Calculated properties

Within r2SCAN, substitutional Nb in diamond-cubic Ge (Fd-3m) is found to have a minimum Nb–Ge interatomic distance in charge state +1 of 2.63 Å, an off-center distance of the Nb dopant, charge state +1 of 2.22 Å, a minimum Nb–Ge interatomic distance in charge state 0 of 2.62 Å, an off-center distance of the Nb dopant, charge state 0 of 2.24 Å, a minimum Nb–Ge interatomic distance in charge state -1 of 2.61 Å and an off-center distance of the Nb dopant, charge state -1 of 2.30 Å.
The reaction O-H* + MoCl5 → O-MoCl4* + HCl at a full inhibitor layer of 1,2,4-triazole (bound by triazole + OH* → C2H2N3* + H2O; 3.4 per nm²) on non-crystalline SiO2 with 4.1 surface OH groups per square nanometer (cell footprint 1.45 nm², gas pressure set to 10 Pa) was studied in transition-state theory on rev-vdW-DF2//r2SCAN+rVV10 (remark: not checked against measurements; one patch of a glass that a learned potential made; the slab has a lower form; with estimated vibrations), where its log10(k/s⁻¹) from the adsorbed state at 400 °C equals -11.7.
Within r2SCAN, layered hexagonal GaN doped with 16.7 cat% Y, held flat (lattice-matched in plane to wurtzite (0001), biaxially strained by +3%, one SQS supercell (Ga40Y8N48)) (remark: not checked against measurements) is found to have an energy relative to the wurtzite film of 325.0 meV per formula unit.
Within r2SCAN on r2SCAN+rVV10 geometries, wurtzite AlN with Lu replacing Al at the 180° domain wall on (21-30) (IDB*, kink density 1 per 2.5 cells, wall displacement via kink migration, charge 0, wall coverage one defect per 82 Å²) (remark: not checked against measurements) is found to have a barrier to the wall stepping through the defect in the more favourable direction of 0.832 eV, a migration barrier for the domain-wall step through the defect, harder direction of 0.855 eV, an Ea for domain-wall motion past the defect (overall, easy direction) of 1.136 eV, an overall DW propagation barrier across the defect site (harder direction) of 1.156 eV and a barrier to domain-wall motion in the defect-free reference, same wall area of 1.027 eV.
Within r2SCAN, an O atom (bonded to 3 In and 1 Ga; 3.73 Å from the defect) at interstitial H (charge -1; as a hydroxyl; nearest metals Ga at 2.4 Å, In at 2.4 Å, Zn at 2.4 Å, In at 2.7 Å and Ga at 3.4 Å) in amorphous InGaZnO4 (cooled at 3 K/ps) (remark: such values missed their lab check; a learned potential made the glass; metals trap two of the electrons, and in HSE06 such forms are almost never as stable as charge +1; includes a lasting rearrangement of the glass) is found to have a ¹⁷O NMR quadrupolar coupling parameter C_Q of 2.81 MHz and an asymmetry ηQ of the quadrupole coupling tensor of 0.62.
A vacant O lattice site in B1 MgO (charge-neutral) was studied in r2SCAN + T-matrix and Boltzmann transport (remark: this method missed its lab check; the change in the bonds probably reaches beyond the atoms calculated; a lower structure may have been missed; this charge state may not be the stable one), where its threshold defect concentration (10% decrease in lattice thermal conductivity κ_lat, 300 K) equals 1.5e+20 per cm³.
Within PBEsol ΔSCF on r2SCAN geometries, the vacancy-H pair (V_O–H_i) in wurtzite BeO (P63mc) (charge -1, atom: Be with 1 H at 1.36 Å and 3 O at 1.70 to 1.81 Å, 1.4 Å from the defect) (remark: such values missed their lab check, which had only other elements) is found to have a Be 1s core-level binding energy shift from the defect-free crystal of -1.33 eV.
Within transition-state theory on r2SCAN+rVV10, one N2 molecule in sp²-bonded amorphous BN (remark: not checked against measurements; the glass is a bond-switching model; for the intact gas, which may also react with the glass; may be too low, as a cell with no path isn't counted; uncertain by an order of magnitude or more; a real film may be far more permeable) is found to have a log10 P (P in mol m⁻¹ s⁻¹ Pa⁻¹, dilute gas, 25 °C, median of 3 cells) of -43.5, a log10 P (P in mol m⁻¹ s⁻¹ Pa⁻¹, dilute gas, 200 °C, median of 3 cells) of -33.1 and a log10 P (P in mol m⁻¹ s⁻¹ Pa⁻¹, dilute gas, 400 °C, median of 3 cells) of -27.8.
Within a collision-limit estimate on PBE0-D3(BJ) with Lindemann falloff, the gas-phase reaction Ni(CH2CHCH2)Cp → NiCp + CH2CHCH2 (remark: not checked against measurements) is found to have a log10 of the upper-bound first-order rate constant (s⁻¹) at 300 °C under 100 Pa of N2 of -5.9.
the gas-phase ion-pair formation e⁻ + FeCp(SiH3)(CO) → FeCp(SiH3)⁻ + CO⁺ + e⁻ was studied in ωB97M-V//ωB97X-D3(BJ) (remark: not checked against measurements), where its thermochemical threshold at 0 K equals 13.69 eV.
Within r2SCAN, Mn on Ga's site at the As core of the 90° Shockley partial in GaAs (F-43m) (Burgers vector 1/6⟨112⟩, line along ⟨110⟩, glide plane (111), core structure: glide set, with the double-period reconstruction, one defect per 16.0 Å of line) (remark: this method missed its lab check in Si; includes the potential of a charged line, which depends on the cell) is found to have a defect–dislocation interaction energy at defect charge q = -1, with attraction counted as positive of 0.72 eV.
Within r2SCAN on HSE06 geometries, substitutional Al on the Sn site in rutile SnO2 (charge +1, spin 1, about C1 symmetry, nucleus: Sn with 6 O at 2.06 to 2.09 Å, 3.68 Å from the atom with the most spin) is found to have a net unpaired spin inside the atomic Voronoi polyhedron of -0.002 electrons.
Within HSE06, the oxygen vacancy with 2 adjacent Hf replaced by 2 La near the interface between amorphous HfO2 and amorphous In3GaZn2O8 (0.1 Å into the a-HfO2 from interface 1) (remark: one site in one model; a lower structure may be missing; a hybrid's energy for a metal is a doubtful reference; not checked against measurements) is found to have a passivation reaction energy (negative if exothermic) exchanging atoms with double hcp La and hcp Hf (Fermi level at mid-gap of amorphous In3GaZn2O8) of 5.55 eV.
Within B2GP-PLYP-D3(BJ)//ωB97X-D3(BJ), the gas-phase dissociative ionization e⁻ + BCl2(NHtBu) → BCl2 + NHtBu⁺ (rearranged) + 2 e⁻ (remark: not checked against measurements) is found to have a thermochemical threshold at 0 K of 10.46 eV.
Within r2SCAN + a Boltzmann size-effect model, Nb2B3 (Cmcm) (monocrystalline with (110) top facet, current flow along [001], zero surface specularity) (remark: not checked against measurements; its bulk resistivity comes from a calculation that missed its lab check) is found to have a thin-film resistivity at 295 K and 5 nm thickness of 18.3 μΩ cm, a thin-film resistivity at 295 K and 10 nm thickness of 13.6 μΩ cm and a thin-film resistivity at 295 K and 20 nm thickness of 11.1 μΩ cm.
Within r2SCAN+rVV10, the added Al atom (originally bonded to 5 F) carrying 3 SCH3 (the surface has 3 F fewer) on α-AlF3(01-12) with one added AlF3 unit (1.92 nm² cell) is found to have a q_Bader(Al) of 2.45 e, a sum of the Bader charges of the ligands of -2.22 e, an outward displacement of the Al atom of 0.35 Å, a length of the shortest bond between Al and a surface atom of 1.87 Å and a number of unbroken bonds between the Al atom and the surface of 2.